DFT results

ZrBeSi (P63/mmc), +1.5% biaxial strain in the (10-10) plane, other dimensions held by CHGNet 0.3.0 (machine-learned potential) => minimum optical phonon frequency ω_min at the Γ point (imaginary modes negative) 53.87 cm-1
Sc2O2Se (I-4m2) by GGA-PBE => minimum optical phonon frequency ω_min at the Γ point (imaginary modes negative) 67.12 cm-1
RbKHgO₂ (I4mm), +2.4% uniaxial deformation along [001], cell otherwise fixed by GGA-PBE => minimum optical phonon frequency ω_min at the Γ point (imaginary modes negative) 62.63 cm-1, mean clamped-ion dielectric constant 2.998, directionally averaged long-wavelength refractive index 1.732
BiSbTe3 (R3m) by PBE+D3(BJ) => minimum optical phonon frequency ω_min at the Γ point (imaginary modes negative) 46.54 cm-1
TiO₂ (P4₂/nmc) by GGA-PBE (remark: doubtful) => minimum optical phonon frequency ω_min at the Γ point (imaginary modes negative) -49.19 cm-1
wurtzite AlN (P63mc), +0.5% uniaxial strain along [0001] by GGA-PBEsol => minimum optical phonon frequency ω_min at the Γ point (imaginary modes negative) 234.2 cm-1, mean clamped-ion dielectric constant 4.571; vs measured: unstrained AlN (P63mc): electronic permittivity 4.6
Ge₂SSe, ultrathin sheet, in-plane εxx = εyy = -1% by r²SCAN (remark: doubtful: it relaxed to a cell whose proportions differ from the given one's by over 8%) => minimum optical phonon frequency ω_min at the Γ point (imaginary modes negative) 44.95 cm-1
NbTaV₂Si₄ (Pmmm) by MACE-MPA-0 (machine-learned potential) => minimum optical phonon frequency ω_min at the Γ point (imaginary modes negative) -105.8 cm-1
Cr₂Tl (I4/mmm), +0.5% uniaxial strain parallel to [001] by SevenNet-0 (machine-learned potential) => minimum optical phonon frequency ω_min at the Γ point (imaginary modes negative) 84.46 cm-1
Na₄SSe (P4/mmm) by r2SCAN+D3(BJ) => minimum optical phonon frequency ω_min at the Γ point (imaginary modes negative) 124.6 cm-1
Mg₂CdPAs (P3m1), (0001)-plane biaxial strain: +1.2% by SevenNet-l3i5 (machine-learned potential) => minimum optical phonon frequency ω_min at the Γ point (imaginary modes negative) 71.93 cm-1
CsO (Immm), cell parameters taken from RbO by r²SCAN => minimum optical phonon frequency ω_min at the Γ point (imaginary modes negative) 93.66 cm-1